Simulation summary

r2SCAN+rVV10 gives an F atom (bonded to 4 La of the surface) of reacted MoF6 (split into F5MoO (with O from the slab, on La) and F (on La)) on bare hexagonal La2O3(0001) (coverage 0.83 per nm²) (remark: other products may be lower) a shortest bond length F-La (to the surface) of 2.46 Å, a longest bond length F-La (to the surface) of 2.56 Å and a height above the adsorbate-free surface's top heavy atom of -1.0 Å.